First-principles data

rutile cell of 8 TiO2 formula units with 1 Ti replaced with Mg and 2 H inserted interstitially, stress-free monoclinic cell (Cm), most stable ordering examined, axes of the rutile prototype with a ≤ b, constant-strain values for one domain at 0 K; DFT (PBEsol) (remark: the same calculation in r2SCAN+rVV10 missed its lab check; undoped rutile TiO2 comes out much too soft); mean static permittivity 62.1; static permittivity along a 41.6; static permittivity along b 42.2; static permittivity along c 102
TaN(001)/a-HfO2/TaN(001) MIM structure with 4.8 added oxygen atoms per nm², O atom (bonded to 4 Hf at 2.06 to 2.56 Å; 3.8 Å into the amorphous HfO2 from the electrode's outer plane) in a stack; r2SCAN meta-GGA (remark: one small model of the interface; the stack has a lower, rebuilt form); Bader charge of O (ground state) -1.34 e; gain of electrons on the atom with a core hole (in the bands within about 1 eV of the Fermi level) 0.00
Ir(111)-(2×2)-O (θ = 1/4, fcc sites), C atom (bonded to 3 H and C; one of 2 alike) of intact adsorbed AlMe2(OiPr), 0.98 nm⁻² coverage; r²SCAN ΔSCF on r²SCAN+rVV10 geometries (remark: not checked against measurements; at best metastable, as a reacted form is lower); core-level C 1s binding-energy shift (relative to C bonded to 3 H and C in gaseous AlMe2(OiPr), after adding the adsorbate-free surface's work function) -0.81 eV; initial-state part of the C 1s shift (relative to C bonded to 3 H and C in gaseous AlMe2(OiPr), after adding the adsorbate-free surface's work function) 0.80 eV; final-state (screening) part of the C 1s shift (relative to C bonded to 3 H and C in gaseous AlMe2(OiPr), after adding the adsorbate-free surface's work function) -1.61 eV
added lithium atom in densified amorphous SiO2, ground-state site in each structural model, averaged over models; r²SCAN+rVV10 on r²SCAN geometries (remark: not checked against measurements; the glass is a bond-switching model; charge or spin leaves the guest in some cells); transition level above valence band (+1/0) 5.29 eV
stepped H-terminated 4H-SiC(000-1) surface with bilayer-high steps, reaction SiH4(g) + H* → SiH3* + H2(g) (exchange with a surface group; the molecule's Si atom gives one of its own H atoms to the leaving group, and takes the surface's) at a surface Si atom at a step's edge, A = 2.62 nm² per surface cell; transition-state theory on HSE06-D3(BJ)//r²SCAN+rVV10 (remark: not checked against measurements); log10 of the rate of crossing the barrier in s⁻¹ (from the gas at 1 Torr, per free site, 1100 °C) -2.0; log10 of the rate of crossing the barrier in s⁻¹ (from the gas at 1 Torr, per free site, 1350 °C) -0.7; log10 of the rate of crossing the barrier in s⁻¹ (from the gas at 1 Torr, per free site, 1600 °C) 0.2
a-GaZnO (Ga:Zn = 1:1), O atom (neighbours Ga at 1.82 Å (which has 4 O), Zn at 1.97 Å (3 O), Zn at 1.98 Å (4 O); 2.76 Å from the defect) at interstitial H (charge -1; as H on metal; nearest metals Zn at 1.7 Å, Zn at 1.9 Å, Ga at 2.4 Å, Ga at 3.2 Å and Zn at 3.3 Å); LAK on r²SCAN geometries (remark: such values missed their lab check; a learned potential made the glass; usually not the lowest form at this charge); quadrupole coupling C_Q of ¹⁷O 3.84 MHz; field-gradient asymmetry η 0.43
Rh (Fm-3m), free-standing (100) nanofilm (thickness 0.76 nm), slab of 4 atomic layers, ordered H adlayer (6.9 atoms/nm²) on the top surface, 300 K, transport along [011]; PBEsol on rescaled r²SCAN geometries (remark: not checked against measurements; functionals differ widely on its moments); ballistic conductance per width (Fermi level shifted by -0.2 eV) 16.8 G₀/nm; ballistic conductance per width (Fermi level shifted by -0.1 eV) 19.1 G₀/nm; ballistic conductance per width (Fermi level shifted by +0.1 eV) 13.9 G₀/nm; ballistic conductance per width (Fermi level shifted by +0.2 eV) 11.7 G₀/nm
methylated amorphous SiO2 (a model of SiOCH), with 2.8 Si-CH3 and 1.4 OH per nm², dicarbonyl(cyclopentadienyl)(ethyl)ruthenium adsorbed on a full inhibitor layer of acetic acid (bound by AcOH + OH* → C2H3O2* + H2O; 0.7 per nm²), 1.45 nm² cell; transition-state theory on ωB97M-V//r²SCAN+rVV10 (remark: not checked against measurements; one patch of a glass that a learned potential made; the slab may have a lower form; with estimated vibrations); log10 of the rate constant of molecular desorption in s⁻¹ (150 °C) 11.7; log10 of the rate constant of molecular desorption in s⁻¹ (250 °C) 12.9
diamond (C), beryllium at a substitutional site (Be_C), total magnetic moment 1 μB for q = -1 and 0 μB for q = -2; HISS (remark: this method missed its lab check); transition level above valence band (-1/-2) 2.57 eV; transition level below conduction band (-1/-2) 3.45 eV
perovskite polymorph of CaHfO3, orthorhombic Pnma film, (110) epitaxy, isotropic in-plane strain -2%; r²SCAN+rVV10 (remark: not checked against measurements); effective coordination number of Hf 6; largest displacement of Hf from its ideal site 0.00 Å; largest displacement of O from its ideal site 0.65 Å
wurtzite-structure AlN with an overall cation-site In fraction of 16.7% and the dopants placed only in every other basal plane, σ = 0, Al40In8N48 cell, lowest unconstrained +P → −P path found for 48 f.u.; DFT-LDA (remark: not checked against measurements); switching barrier 97.7 meV per formula unit
amorphous InGaZnO4, Zn atom (bonded to 4 O; 3.09 Å from the defect) at interstitial H (charge -1; as a hydroxyl; nearest metals Ga at 2.4 Å, Ga at 2.4 Å, Zn at 2.6 Å, Zn at 3.1 Å and Zn at 3.1 Å); r2SCAN meta-GGA (remark: such values missed their lab check; a learned potential made the glass; metals trap two of the electrons, and in HSE06 such forms are almost never as stable as charge +1; includes a lasting rearrangement of the glass); quadrupole coupling C_Q of ⁶⁷Zn -8.6 MHz; field-gradient asymmetry η 0.23
N at the coincidence-site-lattice interface Cu(111)/bcc Ta(110), Γ = 1/0.78 atoms/nm², 14:10 interface supercell, twisted by 10.2°, Ta lattice strained 3.1% and -2.7%; r2SCAN meta-GGA (remark: not checked against measurements; an idealized interface, with no sites tried inside the Ta); segregation energy from an interstitial site in bulk Cu (negative if bound) (most stable site) -4.50 eV
dissociation of CH2NH2* into CHNH2* and H* on Si-terminated hexagonal MoSi2(10-11); r²SCAN+rVV10//rev-vdW-DF2 (remark: not checked against measurements; the surface itself rearranges); reaction energy (each species adsorbed separately) 0.14 eV
gas-phase DI process e⁻ + CuCl(CO) → 2e⁻ + CuCl⁺ + CO; r²SCAN-D4//ωB97X-D3(BJ) (remark: not checked against measurements); thermochemical threshold energy at 0 K 12.09 eV
a-SiN:H ([H] = 20 at.%, cell composition Si44N62H26), one H2 molecule, in the ring of 10 Si and 10 N atoms forming one cell's bottleneck, centred 1.68 Å from the nearest atom of the undisturbed network, closest approach 1.94 Å (H to H); r²SCAN on r²SCAN+rVV10 geometries (remark: not checked against measurements; the glass is a bond-switching model); barrier to permeation (highest point of the easiest path through the glass, relative to the free gas) 0.54 eV; barrier to diffusion (highest point of the easiest path through the glass, relative to the lowest site) 0.60 eV